Computed values

MACE-MPA-0 (machine-learned potential) run on Ni3PdSiGe3 [Pm] finished: formation energy = -0.37 eV/atom